Calculated properties

RbGeBr2Cl (space group P4/mmm) by r2SCAN+rVV10 → volume 30.9 Å³/atom